Calculated properties

CaMgB12 (No. 123)
functional: r2SCAN meta-GGA
mean Bader charge (Ca): 1.58 e
mean Bader charge (Mg): 1.78 e
mean Bader charge (B): -0.28 e

CrFeRh2 (No. 119)
functional: r2SCAN meta-GGA
mean Bader charge (Cr): 0.87 e
mean Bader charge (Fe): 0.44 e
mean Bader charge (Rh): -0.65 e

Sc3PtIn3Sn2 (No. 189)
functional: r2SCAN meta-GGA
mean Bader charge (Sc): 1.48 e
mean Bader charge (Pt): -1.77 e
mean Bader charge (In): 0.05 e
mean Bader charge (Sn): -1.41 e

Cs2SrNb2O7 (No. 12)
functional: r2SCAN meta-GGA
mean Bader charge (Cs): 0.85 e
mean Bader charge (Sr): 1.65 e
mean Bader charge (Nb): 2.84 e
mean Bader charge (O): -1.29 e

GdMgPt (No. 189)
functional: r2SCAN meta-GGA
mean Bader charge (Gd): 1.48 e
mean Bader charge (Mg): 1.44 e
mean Bader charge (Pt): -2.92 e

Cs2KCo(CN)6 (No. 14)
functional: r2SCAN meta-GGA
mean Bader charge (Cs): 0.91 e
mean Bader charge (K): 0.89 e
mean Bader charge (Co): 1.01 e
mean Bader charge (C): 0.86 e
mean Bader charge (N): -1.48 e

HfTi6Sn4 (No. 166)
functional: r2SCAN meta-GGA
mean Bader charge (Hf): 1.32 e
mean Bader charge (Ti): 0.84 e
mean Bader charge (Sn): -1.59 e

Hf5AuSb3 (No. 193)
functional: r2SCAN meta-GGA
mean Bader charge (Hf): 1.20 e
mean Bader charge (Au): -1.47 e
mean Bader charge (Sb): -1.52 e

TlPbFeF6 (No. 143)
functional: r2SCAN+U
mean Bader charge (Tl): 0.91 e
mean Bader charge (Pb): 1.61 e
mean Bader charge (Fe): 2.11 e
mean Bader charge (F): -0.77 e

MoRh2Al8 (No. 71)
functional: r2SCAN meta-GGA
mean Bader charge (Mo): -2.38 e
mean Bader charge (Rh): -4.16 e
mean Bader charge (Al): 1.34 e

Li2Cu2NpTe4 (C2/m)
functional: r2SCAN+rVV10
mean Bader charge (Li): 0.90 e
mean Bader charge (Cu): 0.08 e
mean Bader charge (Np): 1.61 e
mean Bader charge (Te): -0.89 e

Pd4AgAu (No. 13)
functional: r2SCAN meta-GGA
mean Bader charge (Pd): -0.01 e
mean Bader charge (Ag): 0.15 e
mean Bader charge (Au): -0.12 e

BaMg5Bi4 (P-3m1)
functional: r2SCAN+rVV10
mean Bader charge (Ba): 1.29 e
mean Bader charge (Mg): 1.52 e
mean Bader charge (Bi): -2.23 e

K3Cr3TiO8 (No. 166)
functional: r2SCAN+U
mean Bader charge (K): 0.84 e
mean Bader charge (Cr): 1.84 e
mean Bader charge (Ti): 2.35 e
mean Bader charge (O): -1.29 e

AcAu2In2 (No. 139)
functional: r2SCAN meta-GGA
mean Bader charge (Ac): 1.83 e
mean Bader charge (Au): -1.20 e
mean Bader charge (In): 0.28 e

Cu2Ga2SeS3 (C2)
functional: r2SCAN meta-GGA
mean Bader charge (Cu): 0.51 e
mean Bader charge (Ga): 1.24 e
mean Bader charge (Se): -0.75 e
mean Bader charge (S): -0.91 e

Zr3Ti2Rh3 (No. 71)
functional: r2SCAN meta-GGA
mean Bader charge (Zr): 1.29 e
mean Bader charge (Ti): 0.71 e
mean Bader charge (Rh): -1.76 e

SrAg2Se2 (R-3m)
functional: r2SCAN meta-GGA
mean Bader charge (Ag): 0.28 e
mean Bader charge (Sr): 1.49 e
mean Bader charge (Se): -1.03 e

RaInIO6 (No. 149)
functional: r2SCAN meta-GGA
mean Bader charge (Ra): 1.75 e
mean Bader charge (In): 1.99 e
mean Bader charge (I): 3.61 e
mean Bader charge (O): -1.23 e

Hf15In4Al (No. 123)
functional: r2SCAN meta-GGA
mean Bader charge (Hf): 0.40 e
mean Bader charge (In): -1.28 e
mean Bader charge (Al): -0.92 e

KHg2AlSe4 (No. 23)
functional: r2SCAN+rVV10
mean Bader charge (K): 0.84 e
mean Bader charge (Hg): 0.39 e
mean Bader charge (Al): 2.22 e
mean Bader charge (Se): -0.96 e

MgNiSnO(PO4)2 (No. 62)
functional: r2SCAN+U
mean Bader charge (Mg): 1.80 e
mean Bader charge (Ni): 1.40 e
mean Bader charge (Sn): 2.67 e
mean Bader charge (P): 3.89 e
mean Bader charge (O): -1.52 e

Y2Fe2RhIr2B4 (No. 69)
functional: r2SCAN meta-GGA
mean Bader charge (Y): 1.75 e
mean Bader charge (Fe): 0.23 e
mean Bader charge (Rh): -0.89 e
mean Bader charge (Ir): -1.06 e
mean Bader charge (B): -0.24 e

C14H14ClN3O (No. 2)
functional: r2SCAN+rVV10
mean Bader charge (C): 0.26 e
mean Bader charge (H): 0.14 e
mean Bader charge (O): -1.26 e
mean Bader charge (N): -1.34 e
mean Bader charge (Cl): -0.26 e